Calculated properties

When Al2BaTe4 (I422, no. 97) is calculated with r²SCAN+rVV10, the theoretical E_gap is 1.92 eV.
When C9H9N5O (P-1, no. 2) is calculated with HSE, the theoretical E_gap is 2.47 eV.
When PtPd2Co2 (Immm, no. 71) is calculated with HSE, the theoretical E_gap is 0.00 eV.
When C2H8N4O6Zn (P-1, no. 2) is calculated with HSE, the theoretical E_gap is 5.86 eV.